Simulation summary

GaSiAsS (#156), at T = 300 K / r2SCAN+rVV10 / 50% quantile of the κL-weighted phonon frequency distribution for a 100 nm grain size: 90 cm^-1 / 90% quantile of the κL-weighted phonon frequency distribution for a 100 nm grain size: 140 cm^-1